Computed values

RPBE//rev-vdW-DF2 predicts that the reaction Rh(C2H4)2(acac)* + O* → Rh(C2H4)2* + CH3C(O)2CHC(CH3)O* on Rh(100) (acac: acetylacetonate) (remark: this method puts whole depositions too far uphill) has a reaction energy relative to isolated adsorbed species, without coadsorbate interactions of -0.30 eV.
PBEsol gives the band of the bend of NH bonded to two Si (the lower in wavenumber of 2 such; one mode per cell) at the reacting site before the step N-H* + SiMe3Cl → N-SiMe2Cl* + CH4 on β-Si₃N₄(0001) functionalized with NH₂ at 6.0/nm² and NH at 6.0/nm² (supercell cross-section 1.5 nm²) (remark: not checked against measurements; less sure, as it couples to atoms that were held) an IR band intensity per simulation cell (electric field along the surface normal) of 14 km/mol.
r2SCAN+rVV10 gives reconstructed clean C54-TiSi₂(001) after adsorption of 3.8 O per nm² (1.57 nm^2 surface supercell) (remark: a rebuilt layer, which a real surface needn't reach) a mean net atomic charge (Bader) before modification, surface Si that gains 1 added O neighbors of -0.59 e, a mean net atomic charge (Bader) after modification, surface Si with 1 added O neighbors of 0.23 e, a mean length of the intact back bonds to Si, Ti before the modification (surface Si bonded to 1 O of the added atoms) of 2.560 Å and a mean length of the intact back bonds to Si, Ti after the modification (surface Si bonded to 1 O of the added atoms) of 2.516 Å.
r²SCAN gives InAs (F4̄3m, cubic) (under uniaxial tension along [210], all other stress components relaxed) a σ_true at 1% tensile strain of 0.65 GPa, a σ_true at 2.5% tensile strain of 1.63 GPa, a σ_true at 5% tensile strain of 3.24 GPa, a σ_true at 7.5% tensile strain of 4.76 GPa, a σ_true at 10% tensile strain of 6.16 GPa and a σ_true at 12.5% tensile strain of 7.39 GPa.
HSE06 on r2SCAN+rVV10 geometries gives vacancy-compensated Gd-doped HfO₂ in the antipolar Pbca structure, 6.25% Gd on cation sites, 1.56% V_O on O sites (epitaxially strained to the (111) plane of the polar phase at +3% biaxial strain, in its own lowest-energy orientation, single Hf₃₀Gd₂O₆₃ SQS) (remark: not checked against measurements; 4f levels left out) a computed energy band gap (counting any defect levels) of 5.67 eV.
DD-r2SCAN predicts that the Ge–Mg complex (Ge_Si–Mg_Si) in α-quartz SiO₂ (lowest formation energy configuration for each q) (remark: the supercell may bias an open shell's anisotropy; not checked against measurements) has a dE_f/dε_∥ ((001) biaxial strain, tension positive, charge state -1, EF = E_VBM) of -95 meV/%, a rate of change of the formation energy with uniaxial-stress tensile strain along [100], q = -1, Fermi energy at the valence band edge, lowest value over orientations of -62 meV/% and an upper limit over orientations of the formation energy vs. tensile strain slope, uniaxial stress along [100], charge -1, Fermi energy at the valence band edge of -1 meV/%.
rev-vdW-DF2 gives an ordered monolayer of the amine C18H39N (R-NH2 → RNH2*, R = octadecyl) on clean GaN(101̄0) surface (2.43 molecules/nm², 2 per cell) (remark: this kind of calculation missed its lab check; such tilts were far too large; protons moved, so the layer isn't quite the equation's product) a mean chain tilt from the substrate normal of 64.5 degrees.
CCSD(T)//ωB97X-D3(BJ) gives gaseous AlCl2(NEt2) (name: dichloro(diethylamido)aluminium) an IE_v of 8.76 eV.
LC-ωPBE-D3(BJ)/SMD//B3LYP-D4 predicts that H₃PO₄-mediated water attack that cleaves the Si–O bond of Si(CH₃)₃-OH (a molecular model of a low-κ organosilicate) in aqueous solution (3 extra explicit H2O, [etchant] = 1 M, associative pathway) (remark: this method missed its lab check) has a ΔG‡ at 25 °C (maximum rise in G from the reactants or any prior minimum) of 78.4 kJ/mol and a log10 of the reaction rate per bond in 1/s from the Eyring equation at 25 °C with 1 M etchant of -0.9.
optB88-vdW on rev-vdW-DF2 geometries predicts that an ordered monolayer of the amine C4H11N (R-NH2 → RNH2*, R = butyl) on unpassivated tetragonal W₂N(001) slab with the β-Mo₂N structure (3.64 molecules/nm², 2 per cell) (remark: this kind of calculation missed its lab check; such changes were mostly too negative; noisy by about 0.05 eV) has a change in work function after coating (Δφ) of -2.06 eV.
r2SCAN+rVV10 predicts that the reaction Si-CH3 + HBr → Si-Br + CH4 of one molecule with one Si-CH3 bond in hydrogenated amorphous silicon carbide (a-SiC:H, 42 at.% H, Si₄₀C₄₄H₆₀ cell) (at one 1.89 Å bond picked for a low product, with the attacked Si bonded to 4 C, and the leaving C to 3 H and 1 Si at angles of 104°, 109° and 122° to the bond, before the molecule comes) (remark: the glass is a bond-switching model) has an attacked-Si Bader charge of 2.79 e and a leaving C Bader charge of -0.72 e.
r²SCAN predicts that V_OH defect (one H inside an O vacancy) in a-Al-Sn-Zn-O with Al:Sn:Zn = 1:2:4 (q = -1, H–Sn = 1.76 Å, nearest O at 2.51 Å from H) (remark: a learned potential made the glass; this method's wavenumbers just missed their lab check) has a highest-frequency H vibrational mode (harmonic) of 1726 cm^-1 and a net atomic charge of H from Bader analysis of -0.43 e.
RPBE ΔSCF on r2SCAN+rVV10 geometries predicts that a C atom (in C2H6N; bonded to 3 H and N; one of 2 alike) of the adsorbed product of the step Zr(NMe2)4 → Zr(NMe2)3* + NMe2* on clean TiN(100) (surface concentration Γ = 0.86 nm⁻²) (remark: its lab check passed, but had no case like this; the program warned about the relaxation's electronic state; the product may have lower forms; the hole is probably overscreened in this small cell) has a binding energy of the C 1s photoemission line (zero at the Fermi level, calibrated using one measured line) of 286.07 eV.
PBEsol (partly with r2SCAN force constants) + T-matrix and Boltzmann transport predicts that a Gd-on-C substitution in 4H-SiC (polytype 4H, C k-site, q = +2, 1 unpaired e⁻, Gd relaxed off-site, carrier scattering excluded, N_def = 1E20/cm³, directional avg.) (remark: the same calculation in r2SCAN missed its lab check on dopants that give free carriers; the defect's scattering is probably a little low; leaves out scattering by the defect's spin or reorientation; may not be converged in the phonon mesh; from a small supercell, whose images affect the defect strongly; rough, as its distortion may be an artifact of one k-point) has a relative decrease in lattice thermal conductivity κL at 300 K of 82 % and an increase in inverse thermal conductivity at 300 K of 11 m K/kW.
r2SCAN ΔSCF on r2SCAN+rVV10 geometries predicts that a C atom (bonded to 3 H and C; one of 8 alike) of intact adsorbed Hf(OiPr)4 on hydroxylated monoclinic HfO2(-111), with 2.3 terminal OH and 2.3 bridging OH per nm² (coverage 0.57 per nm²) (remark: not checked against measurements) has a core-level C 1s binding-energy shift (relative to C bonded to 3 H and C in gaseous Hf(OiPr)4) of -0.65 eV, an initial-state part of the C 1s shift (relative to C bonded to 3 H and C in gaseous Hf(OiPr)4) of 0.39 eV and a final-state (screening) part of the C 1s shift (relative to C bonded to 3 H and C in gaseous Hf(OiPr)4) of -1.04 eV.
r2SCAN on HSE06 geometries predicts that a Ti-on-Hf substitution in HfSiO₄ (I4₁/amd, tetragonal) (charge -1, spin 1/2, about D2d symmetry, nucleus: Ti with 8 O at 2.12 to 2.27 Å, part of the defect and with the most spin) (remark: not checked against measurements) has an e²qQ/h of ⁴⁷Ti of 77.2 MHz.
rev-vdW-DF2 predicts that the reaction Al(CH3CH(CH2)CH3)3I* → Al(CH3CH(CH2)CH3)3* + I* on Al/Cu-terminated θ-CuAl2(101) (remark: this method puts whole depositions too far uphill) has a reaction energy relative to isolated adsorbed species, without coadsorbate interactions of -0.27 eV.
DD-RSH-CAM + a hydrogenic model with r2SCAN's band mass predicts that a K interstitial in ordered InAs₀.₂₅P₀.₇₅ (P4̄3m, cubic) (atomically ordered alloy) (remark: a lower state may be missing; this method missed its lab check) has a (+1/0) thermodynamic transition level above the valence band edge of 1.18 eV and a (+1/0) thermodynamic transition level below the conduction band edge of 0.00 eV.
RPBE on r2SCAN geometries gives vanadium diffusing by the vacancy mechanism in Ru₂Al₃ (I4/mmm, tetragonal) (substitutional on the Al site, paired with V_Al) (remark: not checked against measurements; activation energies built on it missed their lab check) an activation energy for migration within the (001) plane of 1.07 eV, an upper bound on the migration barrier for three-dimensional diffusion of 3.36 eV and a highest transition-state energy among the impurity hops, referenced to the ground-state impurity–vacancy complex of 1.07 eV.
HSE06 predicts that O_i point defect near the interface of a-HfO₂ on a-In₂O₃ (z = 2.3 Å into a-In₂O₃ (z = 0 at interface 2), bonding neighbors: q = +2, 1 In + 1 O, and q = -2, 3 In) (remark: one site in one model; the glass itself may hold the carrier; not converged with the cell's size; this method missed its lab check) has a (+2/+1) charge transition level above the VBM of amorphous In₂O₃ of 1.05 eV, a trap level (+2/+1) below EC of a-In₂O₃ of 0.98 eV, a (+2/+1) charge transition level above the VBM of amorphous HfO₂ of 1.09 eV, a trap level (+2/+1) below EC of a-HfO₂ of 4.46 eV, a (+1/0) charge transition level above the VBM of amorphous In₂O₃ of 1.41 eV and a trap level (+1/0) below EC of a-In₂O₃ of 0.63 eV.
HSE06 on r2SCAN geometries predicts that an O atom (bonded to 1 Ga and 3 Zn; 2.62 Å from the defect) at an O vacancy holding one H (charge +1; as H on metal; the missing O was bonded to 1 Ga and 3 Zn; nearest metals Zn at 1.7 Å, Zn at 2.3 Å, Zn at 2.5 Å, Zn at 2.6 Å and Ga at 3.3 Å) in amorphous Ga-Zn mixed oxide with a molar Ga-to-Zn ratio of 1:2 (remark: such values missed their lab check; a learned potential made the glass; includes a lasting rearrangement of the glass) has a ¹⁷O quadrupolar coupling constant C_Q of -5.43 MHz.
r2SCAN ΔSCF on r2SCAN+rVV10 geometries gives a C atom (bonded to H and 2 C) of intact adsorbed acetylacetone (enol) on bare bixbyite In2O3(111) (coverage 0.56 per nm²) (remark: at best metastable, as a reacted form is lower) a C 1s core-level binding energy (CLBE, from the surface's pre-adsorption vacuum level, aligned to one measured peak) of 288.67 eV.
RPBE ΔSCF on r2SCAN+rVV10 geometries gives a Cl atom (in Cl3Ti; bonded to Ti, and to Ir of the surface; one of 2 alike) of the adsorbed product of the step TiCl4 → TiCl3* + Cl* on bare Ir(111) (coverage 0.98 per nm²) (remark: its lab check passed, but had no case like this; the product may have lower forms) a binding energy of the Cl 2p3/2 photoemission line (zero at the Fermi level, calibrated using one measured line) of 198.62 eV.
rev-vdW-DF2 predicts that an ordered monolayer of the phosphonic acid C4H11O3P (R-PO(OH)2 → RPO3H* + ½ H2, R = butyl) on bare WC(0001), ending in W (3.42 molecules per nm², 1 per cell) (remark: not checked against measurements) has a monolayer formation energy per molecule from the uncoated substrate and the vapor (negative values favorable) of -2.86 eV, a reaction energy per unit area relative to the uncoated surface and gas-phase molecules (negative = favorable) of -9.8 eV/nm² and a bare-substrate work function of 5.10 eV.
r²SCAN gives the F-for-O substitution in amorphous Ga-Zn oxide with 2 Ga to every 1 Zn (at an O site with original bond lengths of 1.84 and 1.88 Å (Ga–O) and 1.96 Å (Zn–O), EF at the CBM, relative to ½F₂ and ½O₂) (remark: a learned potential made the glass; not checked against measurements; one site in one model) a charged-state formation energy (q = -1) of 0.62 eV.
rev-vdW-DF2 predicts that the reaction CH3CH2I* → CH3CHI* + H* on Ru(0001) precovered with 2.9 tmm per nm² (1.02 nm² cell, tmm: trimethylenemethane) (remark: this method missed its lab check on clean surfaces' barriers; further bonds break past the saddle) has a barrier height from the adsorbed reactant to the transition state of 1.36 eV, an activation energy of the reverse reaction from the separately adsorbed products of 1.03 eV and a transition-state energy relative to the gas-phase reactant of 1.00 eV.
PBEsol gives HfO₂:Ba (6.25 cat%) in the monoclinic P21/c phase with compensating V_O on 3.12% of sites (epitaxially strained to the (111) plane of the polar phase at +2% biaxial strain, in its own lowest-energy orientation, single Hf₃₀Ba₂O₆₂ SQS) (remark: not checked against measurements; the monoclinic phase is strongly distorted) a one third of the trace of the static dielectric tensor at fixed strain of 26.7, an out-of-plane static dielectric constant at constant strain, long axis about 55° and twofold axis about 55° off the film normal, the normal lying in its acute angle of 22.3, an ε∞ (mean) of 4.86, a smallest principal value of εr^S (static) of 19.1, a middle principal static relative permittivity at fixed strain of 24.1 and a highest principal static relative permittivity at constant strain of 37.0.
HSE06 gives the Si–Y complex (Si_La–Y_La) in A-La₂O₃ (charge 0, spin 1/2, about Cs symmetry, nucleus: Y with 7 O at 2.19 to 2.96 Å and 1 Si at 3.19 Å, part of the defect and with the most spin) (remark: this charge is never the stable one; the isotropic part lacks core polarization) a smallest-magnitude principal component of A(⁸⁹Y) of -15.6 MHz, an intermediate-magnitude principal value of the ⁸⁹Y hyperfine tensor of -17.0 MHz and a largest-magnitude principal component of A(⁸⁹Y) of -19.2 MHz.
r²SCAN predicts that interstitial O close to the interface of Al₂O₃ on the As-terminated (001) surface of In₀.₅Ga₀.₅As (0.4 Å into the In0.5Ga0.5As from interface 1, the upper As-terminated (001) face of In0.5Ga0.5As against Al2O3, bonded to 3 Al at charge 0, bonded to 3 Al at charge -2) (remark: one site in one model; one charge is only metastable; the defect moves or rebonds away from this site; its depth differs with its charge; the same calculation in HSE06 missed its lab check) has a (0/-1) charge transition level above the VBM of In₀.₅Ga₀.₅As of -1.11 eV.
r2SCAN+rVV10 predicts that polar orthorhombic ZrO₂ (space group 29) with a cation-site Sn fraction of 6.25% ((111) epitaxial film, biaxial strain of -2%, alloy modelled by one Zr₃₀Sn₂O₆₄ SQS, spatially uniform switching by oxygen transit through the metal planes, via Pbcm) has a cell volume per cation at the saddle point of 32.54 Å3 and a computed energy band gap (at the transition state) of 4.42 eV.
HSE06 gives Nb5B6 (Cmmm) (with the a axis shorter than b) (remark: not checked against measurements) a ballistic conductance per unit area across the (111) plane of 0.572 ×10¹⁵ S/m² and an orientation-averaged ballistic conductance per unit area of 0.580 ×10¹⁵ S/m².
LAK on r2SCAN geometries predicts that an O atom (bonded to 4 In; 2.85 Å from the defect) at an O vacancy holding one H (charge -1; as H on metal; the missing O was bonded to 4 In; nearest metals In at 1.9 Å, In at 1.9 Å, In at 2.2 Å, In at 2.7 Å and In at 3.9 Å) in amorphous In-Ga-Zn-O (In:Ga:Zn = 4:1:1) (remark: such values missed their lab check; a learned potential made the glass; it may ionize in a larger cell; metals trap two of the electrons, and in HSE06 such forms are almost never as stable as charge +1) has a ¹⁷O quadrupolar coupling constant C_Q of 3.35 MHz.